* GaAl4PAs4 in Imm2, at 6 GPa: PET-MAD-S 1.6 (machine-learned potential) volume 20.8 A^3/atom